Relaxed structures from a DFT study of interstitial H in amorphous Sn-Zn oxide (Sn:Zn = 2:1)

They can include metastable forms and reference structures, such as a clean host or a free molecule. Learned potentials proposed many of the starting structures, and made any amorphous part.

A periodic cell (HO95Sn38Zn19, charge +1), relaxed in HSE06:
153
Lattice="12.3773 0 0 0 12.3773 0 0 0 12.3773" pbc="T T T"
Sn 7.582 9.514 0.114
Sn 8.922 0.237 0.282
O 5.612 9.378 0.62
O 1.318 0.123 0.748
Sn 1.119 2.128 0.692
O 2.946 4.894 0.739
O 0.415 4.049 0.812
O 8.019 4.663 0.89
O 10.518 8.246 0.941
O 8.98 2.157 1.007
O 10.659 5.614 0.981
Zn 12.143 6.927 0.957
Sn 10.63 3.562 1.123
Sn 8.953 6.547 1.14
Sn 1.173 10.501 1.086
O 7.411 11.475 1.059
O 1.034 8.54 1.245
O 5.195 3.589 1.445
O 3.448 7.503 1.513
O 3.863 0.25 1.571
O 11.704 1.851 1.649
Sn 4.638 5.818 1.619
O 10.06 11.691 1.633
O 8.355 9.221 1.952
Zn 4.122 2.123 2.187
O 2.203 2.594 2.32
O 6.01 7.09 2.323
Zn 4.862 8.778 2.319
Zn 7.034 3.854 2.376
Sn 1.789 4.544 2.448
O 1 6.344 2.505
Sn 10.358 9.509 2.537
O 12.077 10.63 2.6
Sn 11.469 0.232 2.743
O 2.444 10.213 2.665
Sn 2.044 8.055 2.991
Sn 7.29 10.636 2.986
O 10.377 3.901 3.094
O 8.708 6.48 3.104
O 5.297 10.519 3.153
O 3.62 5.076 3.278
Sn 3.738 11.699 3.347
O 7.757 2.573 3.626
O 11.072 8.105 3.731
O 4.726 1.148 3.782
O 6.253 4.902 3.859
O 0.635 0.462 3.951
O 10.098 0.854 4.025
O 3.779 8.189 4.032
Zn 10.202 5.68 4.138
Sn 6.936 6.808 4.072
O 9.319 10.294 4.135
O 0.926 4.166 4.228
O 7.053 8.91 4.237
O 7.384 12.154 4.183
Sn 9.646 2.7 4.529
Sn 6.471 1.473 4.655
O 1.342 7.745 4.923
Sn 4.503 4.62 5.055
O 2.86 11.513 5.147
Zn 9.85 11.761 5.326
Zn 1.06 5.769 5.403
H 7.656 11.576 5.42
O 9.303 4.397 5.534
O 11.486 6.113 5.568
O 5.417 6.531 5.557
Sn 11.756 8.148 5.597
Sn 0.852 11.834 5.635
Sn 1.217 2.939 5.706
O 3.301 2.989 5.687
O 5.81 3.186 5.801
Sn 8.273 9.121 5.792
O 11.405 2.736 5.915
O 2.989 5.731 5.879
O 7.94 7.011 5.861
Sn 3.578 7.615 5.899
O 8.313 1.865 6.146
O 0.096 10 6.051
Zn 7.61 3.905 6.277
O 8.123 11.234 6.298
O 5.829 0.607 6.351
O 11.308 12.293 6.419
O 10.024 8.725 6.536
O 1.322 1.217 6.557
Zn 10.958 4.739 6.963
O 6.638 8.941 7.016
O 3.021 9.132 7.032
Zn 3.542 11.031 6.985
O 1.018 4.364 7.101
Sn 4.496 2.182 7.286
Sn 6.469 6.813 7.378
Sn 7.465 0.584 7.541
Sn 10.91 1.546 7.527
O 1.512 11.369 7.642
O 12.239 7.952 7.672
O 7.273 5.006 7.809
O 4.497 7.147 7.793
O 3.775 0.367 7.887
O 4.509 4.169 8.003
Sn 0.34 9.836 8.179
O 9.352 0.506 8.321
O 10.385 3.284 8.441
Zn 10.022 7.995 8.448
Sn 1.893 0.788 8.536
O 10.518 6.039 8.503
O 6.254 1.93 8.552
O 2.703 2.56 8.562
Sn 2.485 4.564 8.592
O 2.028 6.555 8.768
O 8.807 9.556 8.792
O 12.282 1.187 8.944
Sn 6.751 9.547 8.901
Zn 9.098 4.873 9.026
Sn 3.271 8.271 8.956
O 4.683 9.825 9.14
O 7.229 11.638 9.056
Zn 6.168 3.893 9.162
O 6.881 7.449 9.254
O 11.421 10.936 9.305
Sn 0.078 6.731 9.535
O 1.551 9.107 9.535
Sn 9.364 11.285 9.628
O 0.433 4.707 9.82
O 11.117 8.086 10.108
Zn 11.523 3.234 10.157
Zn 6.081 0.906 10.381
O 7.732 4.641 10.355
O 1.847 12.36 10.383
O 3.075 4.562 10.513
O 6.613 9.801 10.819
Sn 12.199 12.347 10.78
O 3.794 8.111 10.911
O 10.196 0.244 10.996
O 5.842 2.933 11.008
Zn 6.735 6.416 10.965
O 4.807 12.01 11.097
O 7.776 1.243 11.292
Sn 4.645 9.923 11.298
O 0.075 1.896 11.392
O 10.096 3.58 11.524
O 9.159 10.384 11.521
Zn 1.438 4.944 11.58
O 0.802 6.786 11.553
Zn 10.903 9.249 11.595
Sn 8.066 3.22 11.759
Sn 4.309 3.817 11.878
O 12.216 10.676 11.955
Sn 3.156 0.115 12.053
O 3.013 2.147 12.082
O 5.326 5.633 12.092
O 7.937 7.498 12.141
Zn 2.4 7.729 12.181
O 2.887 10.474 12.221

A periodic cell (HO95Sn38Zn19, charge +1), relaxed in r2SCAN:
153
Lattice="12.3773 0 0 0 12.3773 0 0 0 12.3773" pbc="T T T"
Sn 7.558 9.505 0.155
Sn 8.92 0.155 0.273
Sn 1.135 2.154 0.68
O 2.957 4.924 0.709
O 5.579 9.358 0.677
O 1.311 0.139 0.763
O 0.434 4.079 0.805
O 8.071 4.656 0.878
O 10.676 5.629 0.915
O 10.53 8.259 0.946
Zn 12.151 6.927 0.962
O 8.921 2.082 1.087
Sn 10.625 3.581 1.125
Sn 8.981 6.591 1.136
Sn 1.168 10.512 1.101
O 7.391 11.433 1.078
O 1.003 8.547 1.257
O 5.208 3.58 1.418
O 3.432 7.561 1.515
O 3.876 0.25 1.573
O 11.704 1.866 1.618
Sn 4.611 5.897 1.57
O 10.093 11.647 1.65
O 8.349 9.168 1.982
Zn 4.156 2.123 2.174
O 2.236 2.601 2.316
Zn 6.949 4.061 2.328
Sn 1.812 4.557 2.436
O 6.011 7.093 2.358
Zn 4.865 8.817 2.401
O 1.001 6.355 2.523
H 8.161 2.056 2.608
Sn 10.365 9.517 2.563
Sn 11.507 0.246 2.733
O 2.46 10.216 2.671
O 12.119 10.634 2.68
Sn 2.029 8.082 3.016
O 10.422 3.969 3.091
O 8.714 6.472 3.103
Sn 7.314 10.629 3.052
O 5.305 10.556 3.246
O 3.666 5.088 3.268
O 7.774 2.571 3.376
Sn 3.723 11.726 3.377
O 11.068 8.064 3.742
O 4.728 1.168 3.783
O 10.101 0.968 3.921
O 7.601 12.318 3.94
O 0.651 0.563 3.978
O 6.362 4.885 3.963
Sn 6.966 6.846 4.114
O 3.779 8.199 4.052
O 9.313 10.294 4.143
O 0.915 4.166 4.202
Zn 10.203 5.758 4.166
O 7.045 8.93 4.293
Sn 6.513 1.404 4.629
Sn 9.793 2.782 4.584
O 1.341 7.743 4.954
Sn 4.518 4.605 5.069
O 2.806 11.522 5.166
Zn 9.538 11.958 5.203
Zn 1.06 5.765 5.366
O 9.256 4.447 5.495
O 11.499 6.086 5.604
O 5.401 6.529 5.563
Sn 11.731 8.139 5.633
Sn 0.773 11.841 5.644
Sn 1.233 2.903 5.654
O 3.304 2.953 5.66
O 5.835 3.113 5.734
O 11.424 2.775 5.92
O 2.967 5.697 5.894
O 7.95 7.038 5.904
Sn 3.559 7.602 5.924
Sn 8.266 9.241 5.873
O 8.271 1.842 5.987
O 0.066 9.995 6.075
Zn 7.57 3.949 6.198
O 5.794 0.513 6.293
O 11.193 12.33 6.311
O 8.234 11.201 6.45
O 1.269 1.217 6.594
O 10.01 8.675 6.589
O 6.578 8.949 7.041
Zn 3.503 11.005 6.98
O 0.995 4.324 7.093
Zn 11.161 4.745 7.078
O 2.983 9.123 7.062
Sn 4.525 2.117 7.253
Sn 7.469 0.455 7.443
Sn 6.473 6.811 7.385
Sn 10.917 1.519 7.531
O 12.262 7.924 7.688
O 1.478 11.365 7.659
O 7.284 4.975 7.791
O 4.485 7.116 7.819
O 3.778 0.316 7.894
O 4.55 4.158 7.904
Sn 0.325 9.818 8.208
O 9.308 0.584 8.36
O 10.426 3.294 8.429
Sn 1.903 0.784 8.549
O 6.277 1.882 8.486
Sn 2.529 4.564 8.54
O 10.529 6.036 8.538
Zn 9.98 7.979 8.481
O 2.759 2.548 8.569
O 2.024 6.542 8.754
Sn 6.728 9.543 8.927
O 8.788 9.532 8.864
O 12.283 1.175 8.957
Zn 9.092 4.846 8.968
Sn 3.259 8.252 8.986
Zn 6.197 3.845 9.117
O 7.191 11.64 9.097
O 4.651 9.817 9.174
O 6.901 7.427 9.265
O 11.402 10.946 9.309
Sn 0.072 6.742 9.555
O 1.521 9.073 9.59
Sn 9.348 11.309 9.616
O 0.427 4.699 9.833
O 11.098 8.114 10.119
Zn 11.523 3.233 10.169
Zn 6.122 0.817 10.299
O 7.758 4.619 10.337
O 1.858 12.338 10.394
O 3.114 4.589 10.476
Sn 12.2 12.354 10.791
Zn 6.779 6.387 10.939
O 3.787 8.071 10.947
O 6.592 9.759 10.853
O 10.206 0.278 10.994
O 5.863 2.913 10.958
O 4.825 11.992 11.106
O 7.764 1.192 11.298
Sn 4.628 9.898 11.335
O 0.114 1.921 11.367
O 10.081 3.481 11.543
Zn 1.464 4.95 11.553
O 0.799 6.788 11.565
Zn 10.88 9.268 11.602
O 9.138 10.439 11.559
Sn 8.035 3.176 11.754
Sn 4.338 3.817 11.849
O 12.196 10.679 11.975
Sn 3.171 0.119 12.052
O 3.032 2.159 12.063
O 5.371 5.637 12.079
O 7.94 7.499 12.12
Zn 2.36 7.772 12.189
O 2.865 10.467 12.229

A periodic cell (HO95Sn38Zn19, charge +1), relaxed in HSE06:
153
Lattice="12.3773 0 0 0 12.3773 0 0 0 12.3773" pbc="T T T"
Sn 7.562 9.513 0.155
Sn 8.915 0.169 0.265
O 1.315 0.126 0.743
Sn 1.133 2.133 0.682
O 2.958 4.91 0.724
O 5.587 9.364 0.661
O 0.437 4.056 0.817
O 8.053 4.661 0.873
O 10.674 5.612 0.943
Zn 12.153 6.918 0.976
O 10.517 8.246 0.958
O 8.93 2.091 1.076
Sn 10.635 3.564 1.141
Sn 8.986 6.572 1.139
Sn 1.162 10.506 1.093
O 7.398 11.44 1.066
O 1.008 8.543 1.262
O 5.198 3.567 1.424
O 3.43 7.554 1.515
O 3.856 0.233 1.573
O 11.707 1.85 1.617
Sn 4.596 5.896 1.573
O 10.067 11.667 1.637
O 8.344 9.195 1.979
Zn 4.146 2.103 2.178
O 2.226 2.591 2.309
Zn 6.94 4.045 2.333
Sn 1.818 4.538 2.439
O 5.987 7.08 2.374
Zn 4.87 8.81 2.385
O 1.028 6.341 2.535
Sn 10.349 9.502 2.568
O 12.08 10.62 2.618
Sn 11.471 0.232 2.72
H 8.138 2.027 2.652
O 2.45 10.211 2.66
Sn 2.034 8.087 3.008
Sn 7.316 10.639 3.044
O 10.421 3.949 3.097
O 8.699 6.48 3.095
O 5.311 10.551 3.23
O 3.672 5.063 3.257
O 7.748 2.559 3.39
Sn 3.725 11.707 3.362
O 4.736 1.14 3.781
O 11.042 8.074 3.758
O 0.615 0.483 3.94
O 10.095 0.981 3.923
O 7.58 12.317 3.941
O 6.351 4.896 3.964
Sn 6.96 6.849 4.111
O 3.767 8.197 4.051
O 9.308 10.307 4.13
O 0.943 4.147 4.216
Zn 10.178 5.754 4.187
O 7.057 8.934 4.288
Sn 6.503 1.398 4.644
Sn 9.813 2.782 4.602
O 1.315 7.781 4.923
Sn 4.519 4.619 5.054
O 2.789 11.53 5.132
Zn 9.523 11.968 5.206
Zn 1.059 5.805 5.291
O 9.234 4.434 5.474
O 11.504 6.101 5.606
O 5.403 6.528 5.566
Sn 11.725 8.152 5.631
Sn 0.755 11.851 5.633
Sn 1.26 2.951 5.713
O 3.314 2.983 5.68
O 5.818 3.121 5.735
O 2.968 5.725 5.847
O 11.427 2.789 5.946
O 7.929 7.043 5.894
Sn 3.585 7.606 5.918
Sn 8.261 9.248 5.867
O 8.262 1.833 5.994
O 0.051 10.009 6.08
Zn 7.56 3.943 6.2
O 5.801 0.528 6.309
O 11.19 12.358 6.305
O 8.219 11.199 6.448
O 1.268 1.226 6.561
O 9.995 8.667 6.57
Zn 3.493 11.03 6.931
O 3.024 9.125 7.044
O 1.009 4.364 7.117
Zn 11.235 4.763 7.117
O 6.605 8.945 7.056
Sn 4.523 2.141 7.262
Sn 6.479 6.818 7.386
Sn 7.468 0.452 7.451
Sn 10.915 1.523 7.539
O 1.475 11.377 7.632
O 12.253 7.945 7.689
O 7.276 4.984 7.79
O 4.493 7.123 7.808
O 3.76 0.347 7.864
O 4.53 4.144 7.955
Sn 0.334 9.831 8.195
O 9.313 0.574 8.351
O 10.44 3.286 8.445
Sn 1.895 0.783 8.531
O 6.269 1.876 8.49
O 2.708 2.557 8.535
Zn 10.021 7.988 8.473
Sn 2.517 4.562 8.592
O 10.558 6.033 8.557
O 2.039 6.545 8.783
O 12.286 1.162 8.944
Sn 6.752 9.534 8.937
O 8.804 9.534 8.869
Zn 9.102 4.842 8.959
Sn 3.279 8.266 8.971
Zn 6.203 3.84 9.132
O 7.215 11.633 9.097
O 4.681 9.805 9.179
O 6.896 7.424 9.264
O 11.411 10.945 9.297
O 1.55 9.093 9.547
Sn 0.09 6.749 9.565
Sn 9.356 11.306 9.613
O 0.443 4.709 9.836
O 11.129 8.111 10.125
Zn 11.531 3.236 10.185
Zn 6.126 0.828 10.318
O 7.772 4.608 10.341
O 1.856 12.352 10.378
O 3.109 4.55 10.508
Sn 12.204 12.347 10.78
O 3.783 8.092 10.932
O 6.6 9.754 10.855
O 10.208 0.253 10.99
O 5.866 2.922 10.98
Zn 6.786 6.385 10.959
O 4.816 11.989 11.107
O 7.777 1.217 11.302
Sn 4.637 9.902 11.326
O 0.112 1.901 11.371
O 9.133 10.431 11.55
O 10.094 3.493 11.568
Zn 1.466 4.949 11.575
O 0.804 6.785 11.569
Zn 10.875 9.268 11.61
Sn 8.056 3.188 11.763
Sn 4.342 3.803 11.874
Sn 3.163 0.107 12.048
O 12.209 10.679 11.958
O 3.033 2.142 12.079
O 5.356 5.628 12.095
O 7.939 7.499 12.151
Zn 2.365 7.783 12.183
O 2.867 10.464 12.221

A periodic cell (HO95Sn38Zn19, charge +1), relaxed in r2SCAN:
153
Lattice="12.3773 0 0 0 12.3773 0 0 0 12.3773" pbc="T T T"
Sn 7.533 9.452 0.138
Sn 8.985 0.236 0.236
Sn 1.131 2.134 0.669
O 2.987 4.919 0.744
O 5.571 9.523 0.679
O 1.364 0.128 0.779
O 0.428 4.06 0.779
O 8.08 4.648 0.867
O 10.691 5.638 0.861
Zn 12.152 6.95 0.931
H 6.398 11.985 0.878
O 8.966 2.154 0.992
O 10.474 8.28 0.951
Sn 10.627 3.581 1.07
Sn 8.972 6.529 1.119
Sn 1.183 10.496 1.076
O 7.279 11.633 1.095
O 1.039 8.532 1.234
O 5.226 3.528 1.427
O 3.972 0.223 1.545
O 11.689 1.842 1.585
O 3.483 7.495 1.553
Sn 4.74 5.811 1.739
O 9.998 11.678 1.677
O 8.301 9.365 1.972
Zn 4.122 2.118 2.171
O 2.209 2.587 2.316
Zn 7.066 3.835 2.311
O 6.072 7.251 2.304
Sn 1.778 4.555 2.42
Zn 4.843 8.844 2.361
O 0.962 6.355 2.494
Sn 10.345 9.523 2.571
O 2.476 10.208 2.65
O 12.084 10.635 2.611
Sn 11.486 0.242 2.726
O 10.423 3.991 3.043
Sn 2.051 8.04 3.003
O 8.729 6.51 3.092
Sn 7.295 10.628 3.208
O 3.554 5.109 3.309
O 5.297 10.569 3.259
Sn 3.706 11.737 3.376
O 6.103 5.006 3.591
O 7.786 2.717 3.663
O 11.061 8.08 3.747
O 4.716 1.18 3.784
O 0.668 0.498 3.934
O 10.139 0.949 3.968
O 7.603 12.351 3.988
Zn 10.231 5.761 4.136
Sn 6.954 6.846 4.071
O 3.803 8.194 4.057
O 0.909 4.18 4.206
O 9.314 10.282 4.178
O 7.048 8.929 4.342
Sn 9.706 2.787 4.49
Sn 6.513 1.489 4.596
O 1.356 7.73 4.942
Sn 4.491 4.604 5.05
O 2.807 11.502 5.162
Zn 9.547 11.958 5.239
Zn 1.075 5.752 5.42
O 9.319 4.455 5.531
O 5.439 6.466 5.548
O 11.509 6.098 5.588
Sn 11.752 8.133 5.631
Sn 0.77 11.838 5.635
Sn 1.206 2.918 5.661
O 3.309 2.96 5.667
O 5.87 3.218 5.731
O 11.416 2.768 5.886
O 2.983 5.709 5.932
O 7.962 7.01 5.865
Sn 3.573 7.607 5.924
Sn 8.299 9.203 5.902
O 8.394 1.848 6.148
O 0.08 9.982 6.073
O 5.821 0.601 6.269
Zn 7.684 3.825 6.329
O 11.205 12.305 6.334
O 8.224 11.174 6.461
O 1.306 1.211 6.554
O 10.036 8.657 6.621
Zn 10.978 4.732 6.968
O 6.607 8.909 7.042
Zn 3.491 11.006 6.986
O 1.021 4.33 7.097
O 2.97 9.122 7.061
Sn 4.532 2.143 7.249
Sn 7.476 0.451 7.444
Sn 6.494 6.77 7.372
Sn 10.857 1.536 7.485
O 1.479 11.373 7.649
O 12.277 7.917 7.704
O 7.319 4.961 7.818
O 4.51 7.144 7.792
O 3.788 0.327 7.876
O 4.557 4.165 7.941
Sn 0.347 9.813 8.201
O 9.311 0.55 8.385
O 10.389 3.298 8.411
Sn 1.899 0.8 8.517
O 6.282 1.888 8.495
O 10.545 6.029 8.538
Zn 10.001 7.969 8.511
O 2.77 2.549 8.584
Sn 2.525 4.559 8.558
O 2.037 6.546 8.762
O 12.265 1.189 8.913
Sn 6.727 9.522 8.915
O 8.794 9.506 8.917
Zn 9.12 4.857 9.037
Sn 3.259 8.245 8.979
Zn 6.182 3.863 9.136
O 7.176 11.615 9.088
O 4.646 9.829 9.157
O 6.886 7.403 9.263
O 11.404 10.917 9.315
Sn 0.076 6.714 9.551
O 1.548 9.105 9.594
Sn 9.341 11.301 9.622
O 0.47 4.675 9.822
Zn 11.55 3.211 10.111
O 11.102 8.082 10.16
Zn 6.113 0.847 10.261
O 7.742 4.655 10.352
O 1.876 12.346 10.366
O 3.147 4.61 10.49
Sn 12.217 12.349 10.738
O 6.576 9.697 10.841
O 3.818 8.056 10.938
O 10.23 0.278 10.966
O 5.871 2.93 10.973
Zn 6.725 6.391 10.95
O 4.879 12.006 11.149
O 7.759 1.185 11.28
O 0.122 1.901 11.349
Sn 4.607 9.906 11.296
O 10.1 3.533 11.462
Zn 1.487 4.926 11.559
O 0.83 6.768 11.557
Zn 10.896 9.275 11.612
O 9.067 10.514 11.623
Sn 8.05 3.188 11.716
Sn 4.351 3.844 11.887
Sn 3.182 0.132 12.04
O 12.18 10.706 11.979
O 3.036 2.163 12.067
O 7.93 7.489 12.135
O 5.4 5.638 12.173
Zn 2.451 7.636 12.224
O 2.866 10.483 12.192

A periodic cell (HO95Sn38Zn19, charge +1), relaxed in HSE06:
153
Lattice="12.3773 0 0 0 12.3773 0 0 0 12.3773" pbc="T T T"
Sn 7.554 9.46 0.129
Sn 8.988 0.257 0.221
Sn 1.132 2.124 0.674
O 2.973 4.905 0.741
O 5.595 9.488 0.668
O 1.371 0.125 0.758
O 0.43 4.044 0.802
H 6.419 11.978 0.83
O 8.041 4.659 0.882
O 10.681 5.624 0.923
Zn 12.15 6.937 0.95
O 8.987 2.164 0.987
O 10.461 8.271 0.957
O 7.295 11.629 1.049
Sn 10.648 3.568 1.1
Sn 8.968 6.514 1.139
Sn 1.175 10.505 1.073
O 1.027 8.543 1.245
O 5.214 3.566 1.438
O 3.954 0.221 1.545
O 3.462 7.515 1.531
O 11.7 1.833 1.595
Sn 4.669 5.835 1.661
O 9.979 11.709 1.656
O 8.299 9.38 1.965
Zn 4.127 2.117 2.176
O 2.211 2.587 2.307
O 6.025 7.159 2.346
Zn 7.039 3.863 2.361
Sn 1.799 4.543 2.435
Zn 4.858 8.817 2.355
O 1.006 6.346 2.495
Sn 10.336 9.508 2.57
O 2.46 10.216 2.641
O 12.044 10.635 2.556
Sn 11.451 0.236 2.72
Sn 2.045 8.058 2.998
O 10.405 3.957 3.063
O 8.716 6.519 3.1
O 5.306 10.556 3.234
Sn 7.3 10.614 3.211
O 3.614 5.079 3.279
Sn 3.718 11.723 3.355
O 7.774 2.678 3.669
O 11.063 8.097 3.748
O 4.733 1.157 3.774
O 6.202 4.953 3.781
O 0.634 0.434 3.905
O 10.139 0.944 3.987
O 3.779 8.202 4.048
O 7.583 12.334 3.973
Zn 10.211 5.734 4.15
Sn 6.951 6.826 4.1
O 0.942 4.171 4.22
O 9.309 10.279 4.163
O 7.058 8.914 4.335
Sn 9.681 2.766 4.509
Sn 6.511 1.462 4.612
O 1.332 7.757 4.918
Sn 4.513 4.615 5.05
O 2.799 11.52 5.124
Zn 9.557 11.941 5.254
Zn 1.075 5.783 5.384
O 9.311 4.433 5.538
O 11.505 6.113 5.58
O 5.427 6.513 5.569
Sn 11.748 8.145 5.623
Sn 0.762 11.849 5.622
Sn 1.226 2.958 5.712
O 3.313 2.988 5.677
O 5.836 3.183 5.771
O 11.42 2.779 5.917
O 2.996 5.735 5.873
O 7.942 7.018 5.887
Sn 3.602 7.612 5.913
Sn 8.285 9.2 5.906
O 8.378 1.835 6.147
O 0.076 9.994 6.071
O 5.833 0.583 6.28
Zn 7.648 3.84 6.307
O 11.214 12.321 6.336
O 1.303 1.22 6.528
O 8.213 11.165 6.453
O 10.026 8.655 6.593
Zn 3.493 11.033 6.929
Zn 10.992 4.732 6.968
O 3.028 9.127 7.04
O 1.041 4.379 7.107
O 6.615 8.916 7.06
Sn 4.528 2.161 7.249
Sn 7.478 0.445 7.447
Sn 6.486 6.785 7.388
Sn 10.869 1.536 7.495
O 1.483 11.381 7.621
O 12.269 7.937 7.7
O 3.774 0.355 7.846
O 7.296 4.971 7.816
O 4.505 7.136 7.805
O 4.533 4.155 7.978
Sn 0.354 9.827 8.183
O 9.322 0.532 8.364
O 10.393 3.28 8.432
Sn 1.896 0.796 8.499
O 6.271 1.875 8.494
O 2.721 2.557 8.543
O 10.555 6.024 8.536
Zn 10.031 7.976 8.492
Sn 2.519 4.562 8.588
O 2.041 6.551 8.791
O 12.275 1.173 8.907
Sn 6.745 9.526 8.927
O 8.805 9.512 8.906
Zn 9.119 4.848 9.02
Sn 3.274 8.261 8.967
Zn 6.185 3.848 9.142
O 7.204 11.614 9.088
O 4.675 9.818 9.174
O 6.889 7.413 9.267
O 11.418 10.917 9.302
Sn 0.077 6.711 9.546
O 1.576 9.135 9.547
Sn 9.357 11.294 9.609
O 0.461 4.69 9.828
Zn 11.543 3.22 10.134
O 11.124 8.077 10.152
Zn 6.124 0.858 10.278
O 7.754 4.643 10.358
O 1.878 12.366 10.354
O 3.119 4.563 10.508
Sn 12.225 12.347 10.728
O 6.589 9.71 10.846
O 3.8 8.084 10.93
O 10.232 0.256 10.957
O 5.868 2.936 10.988
Zn 6.744 6.388 10.958
O 4.877 12.003 11.159
O 7.776 1.228 11.287
Sn 4.622 9.905 11.301
O 0.114 1.887 11.361
O 10.111 3.561 11.504
Zn 1.473 4.936 11.572
O 0.814 6.773 11.559
Zn 10.898 9.274 11.611
O 9.083 10.494 11.601
Sn 8.072 3.213 11.742
Sn 4.345 3.825 11.886
Sn 3.179 0.123 12.036
O 12.202 10.708 11.956
O 3.038 2.15 12.082
O 5.361 5.638 12.134
O 7.925 7.484 12.173
Zn 2.412 7.696 12.2
O 2.875 10.482 12.194

A periodic cell (HO95Sn38Zn19, charge -1), relaxed in r2SCAN:
153
Lattice="12.3773 0 0 0 12.3773 0 0 0 12.3773" pbc="T T T"
Sn 7.571 9.505 0.139
Sn 8.964 0.169 0.401
O 5.593 9.328 0.647
O 1.294 0.146 0.733
Sn 1.147 2.181 0.666
O 3.01 4.887 0.709
O 0.472 4.109 0.82
O 9.028 2.069 1.025
O 8.17 4.753 1.017
Zn 12.187 6.924 0.995
O 10.57 8.277 0.981
O 10.722 5.671 1.105
Sn 1.191 10.499 1.079
O 7.415 11.434 1.101
Sn 10.629 3.603 1.173
Sn 9.019 6.666 1.216
O 1.048 8.527 1.25
O 5.306 3.597 1.424
O 3.864 0.247 1.549
O 3.472 7.494 1.528
O 11.752 1.883 1.63
Sn 4.685 5.81 1.565
O 10.14 11.597 1.711
O 8.354 9.168 1.98
Zn 4.159 2.149 2.089
O 2.251 2.594 2.314
O 6.038 7.076 2.336
Zn 7.118 3.92 2.428
Sn 1.864 4.553 2.446
Zn 4.874 8.802 2.372
O 1.055 6.351 2.553
Sn 10.39 9.569 2.567
O 2.491 10.203 2.641
Sn 11.592 0.257 2.735
O 12.193 10.654 2.676
Sn 2.057 8.08 3.015
O 10.402 3.92 3.147
Sn 7.327 10.644 3.061
O 8.772 6.593 3.197
O 5.306 10.58 3.184
O 3.729 5.05 3.293
Sn 3.702 11.721 3.362
O 4.624 1.194 3.744
O 11.182 8.169 3.732
O 7.8 2.679 3.777
O 10.19 0.912 3.926
O 7.585 12.351 3.928
O 0.724 0.575 3.996
O 3.797 8.241 4.048
O 6.471 4.938 4.059
Sn 6.961 6.913 4.105
O 9.299 10.29 4.147
O 0.917 4.174 4.184
Zn 10.205 5.679 4.169
O 7.009 8.971 4.293
Sn 6.418 1.432 4.493
Sn 9.729 2.701 4.61
O 1.369 7.776 4.967
Sn 4.467 4.631 5.163
O 2.823 11.479 5.17
Zn 9.605 11.957 5.231
Zn 1.032 5.772 5.353
O 3.256 2.97 5.647
O 9.343 4.423 5.591
O 11.495 6.126 5.576
O 5.359 6.584 5.553
Sn 11.734 8.166 5.644
Sn 1.168 2.905 5.651
O 5.805 3.122 5.712
Sn 0.79 11.856 5.673
Zn 7.46 4.291 5.816
O 11.441 2.761 5.932
O 2.919 5.754 5.883
O 7.927 7.077 5.909
Sn 3.512 7.654 5.919
Sn 8.254 9.25 5.871
O 0.089 10.005 6.098
O 5.846 0.561 6.182
O 8.857 1.626 6.266
O 8.263 11.182 6.42
O 11.238 12.304 6.379
O 1.363 1.216 6.565
O 9.998 8.696 6.604
Zn 11.026 4.717 6.995
O 6.531 8.978 7.004
Zn 3.504 11.037 7.021
O 0.979 4.348 7.073
O 2.958 9.159 7.083
Sn 4.53 2.151 7.206
Sn 7.489 0.428 7.375
Sn 6.418 6.869 7.386
Sn 10.695 1.512 7.511
O 7.213 5.013 7.636
O 12.239 7.962 7.703
O 1.492 11.391 7.69
O 4.482 4.224 7.776
O 4.432 7.135 7.821
O 3.784 0.372 7.891
Sn 0.317 9.854 8.226
O 6.34 1.946 8.329
Sn 1.858 0.851 8.53
O 10.334 3.296 8.462
Sn 2.489 4.591 8.513
O 10.491 6.058 8.473
Zn 9.932 8.033 8.493
O 9.21 0.494 8.572
O 2.754 2.587 8.596
O 1.968 6.571 8.731
Zn 9.009 4.875 8.847
O 6.71 11.652 8.792
O 12.207 1.19 8.917
Sn 6.648 9.633 8.88
O 8.724 9.641 8.887
Zn 6.212 3.865 9.024
Sn 3.207 8.251 9.006
O 6.852 7.535 9.244
O 4.573 9.805 9.204
O 11.401 10.943 9.374
Sn 0.008 6.718 9.52
O 1.498 9.109 9.616
O 0.403 4.704 9.8
Sn 9.365 11.29 9.814
Zn 5.912 0.773 10.049
Zn 11.489 3.243 10.142
O 11.041 8.075 10.128
O 7.664 4.828 10.226
O 1.868 12.367 10.365
O 3.066 4.666 10.458
H 8.266 1.106 10.564
O 5.537 2.767 10.61
Sn 12.234 0.004 10.795
O 6.616 9.874 10.835
Zn 6.772 6.479 10.912
O 7.801 0.362 10.986
O 3.784 8.049 10.958
O 4.795 11.976 11.109
O 10.283 0.281 11.156
O 0.152 1.965 11.335
Sn 4.627 9.894 11.328
Zn 1.421 4.942 11.539
O 10.175 3.701 11.575
O 0.778 6.787 11.556
Zn 10.955 9.222 11.626
O 9.237 10.331 11.641
Sn 8.089 3.414 11.747
Sn 4.339 3.813 11.748
Sn 3.159 0.128 12.036
O 5.406 5.599 12.042
O 12.239 10.661 11.958
O 3.028 2.17 12.079
O 7.963 7.51 12.14
Zn 2.389 7.687 12.21
O 2.866 10.47 12.217
